Computed values

We ran r2SCAN+rVV10 on rhombohedral CsDyS2 (R-3m) and found that its crystal density is 5.24 g cm⁻³ and its formation energy with respect to competing phases is -150 meV per atom.
When monoclinic La2ZrTiO4N2 (P21) is calculated with r²SCAN, the average volume per atom is 13.3 Å3/atom.
We ran r2SCAN+rVV10 on a (11-23)-oriented rhombohedral Si3As4O12 surface (R3c) (remark: may be polar) and found that its surface energy γ is 0.56 J m-2.
We ran r²SCAN on a (11-24)-oriented trigonal Cs7Ag4 surface (P3) (remark: perhaps lowered by a distortion) and found that its surface energy γ is 0.13 J m-2.
We ran OFR2 on cubic Co3CuN (Pm-3m) and found that its enthalpy of formation is 0.00 eV/atom.
When GaV3O9 (C2/c) is calculated with HSE06, the calculated minimum direct band gap is 3.99 eV.
When orthorhombic Hf2TiPt3Zn3 (Cmcm) (gap: HSE06) is calculated with Meep, on PBEsol, the two-pitch best-focus delta of the mask is 7.6 nm and the dense L/S contrast of the mask is 93.9 %.
We ran r²SCAN on cubic aluminum fluoride (Fd-3m) (temperature: 300, grain: 1) and found that its c-axis phonon thermal conductivity κ_ph at T = 300 K (Boltzmann transport equation, r²SCAN meta-GGA) is 13.92 W/m-K. As measured, AlF3 (phase not stated) has a thermal conductivity of 0.31 W/(m K) (cross-plane, 0.194-0.544 um film on sapphire).
When B2 IrAl (Pm-3m) (spin-orbit: if heavy) is calculated with the Boltzmann equation for a metal (r2SCAN, scaled by Ziman's formula, with PBEsol's spin-orbit correction), the phonon contribution to the resistivity at 77 K from Ziman's formula with the r2SCAN functional and any spin-orbit coupling (SOC) correction is 0.68 uOhm cm.
When monoclinic Cd2NiO4 (C2/m) (temperature: 600, bands: hse06, carriers: holes, doping: 19) is calculated with r2SCAN's bands fitted to HSE06's (with spin-orbit coupling), the E_g used (HSE06+SOC) is 1.39 eV.
We ran r²SCAN on tetragonal MnSi6C5N2 (I-4m2) and found that its total magnetic moment per atom is 0.00 μB/atom.
When tetragonal Ba4SrO5 (I4/m) is calculated with r²SCAN, the K_0 is 78 GPa.